orthorhombic GeSiO4 (space group No. 20), -1% uniaxial strain along [001]
functional: PBE
calculated band gap: 4.41 eV